## O interstitial in amorphous InGaZnO4 (cooling rate 270 K/ps), charge 0, as a peroxide ion, with O bonded to Ga at 2.05 Å, and O bonded to Zn at 1.98 Å, In at 2.28 Å, In at 2.29 Å
r²SCAN results
remark: a learned potential made the glass
O–O bond distance: 1.503 Å
highest local vibrational mode frequency of the defect (harmonic, frozen host): 793 cm⁻¹
mean atoms-in-molecules (AIM) charge of that oxygen: -0.72 e

## otherwise clean Si (001)-2×1 surface with +1.5% in-plane lattice strain, reaction H* + H* → H2(g) (recombinative desorption) at neighbouring atoms of two dimers in one row (Si-H and Si-H), 2.44 nm² supercell
transition-state theory on RPBE//r2SCAN+rVV10 results
remark: r2SCAN+rVV10 missed its lab check on barriers; a bare dimer is flat rather than buckled in some state; on this stretched face a flat dimer may be lower
log10 of the rate constant in s⁻¹ at 400 °C: -1.2
log10 of the rate constant in s⁻¹ at 600 °C: 2.3
log10 of the rate constant in s⁻¹ at 800 °C: 4.5
log10 of the rate constant in s⁻¹ at 1000 °C: 6.0

## ethylcyclopentadienyl dissociation to cyclo[C(CH2CH3)CCHCHCH] + H (all species adsorbed on Ru(10-15))
optB88-vdW//rev-vdW-DF2 results
remark: not checked against measurements
reaction energy E_rxn, non-interacting separate adsorbates: -0.11 eV

## amorphous SiO2 film surface with an areal OH density of 4.1/nm², reaction O-H* + HfCp(NMe2)3 → O-Hf(C5H5)(NMe2)2* + HNMe2 (HfCp(NMe2)3 = (cyclopentadienyl)tris(dimethylamido)hafnium) at a full inhibitor layer of pivalic acid (bound by tBuCOOH + OH* → C5H9O2* + H2O; 2.8 per nm²), less one molecule per cell,, surface cell area 1.45 nm²
rev-vdW-DF2//r2SCAN+rVV10 results
remark: not checked against measurements; an unconfirmed saddle; one patch of a glass that a learned potential made; the slab has a lower form
apparent barrier (transition state vs. separated reactants): -0.10 eV
activation barrier from the adsorbed state: 0.82 eV
inhibitor-induced shift in transition-state energy (inhibited minus uninhibited surface, each at its best site): 1.36 eV

## reconstruction of the F-bearing fluorinated (-111) facet of m-HfO2, with 1.5 O removed per nm² and 2 F put in place of each, reaction O(surface) + F2(g) → 2 F(surface) + 1/2 O2(g), 1.31 nm² supercell
rev-vdW-DF2//r2SCAN+rVV10 results
remark: not checked against measurements; a rebuilt layer, which a real surface needn't reach
mean energy of reaction for building up this coverage from zero: -4.17 eV

## the reaction HBr* → Br* + H* on Mo(110) precovered with 3.6 Br per nm², 1.12 nm² cell
harmonic transition-state theory on r2SCAN+rVV10//rev-vdW-DF2 results
remark: the same calculation in rev-vdW-DF2 missed its lab check on clean surfaces' barriers; any barrier to entering the layer is left out; the saddle is mainly another motion than the bond's breaking
log10 γ (reaction probability per gas-phase collision with the surface, no blocking by the layer, 300 °C): 0.0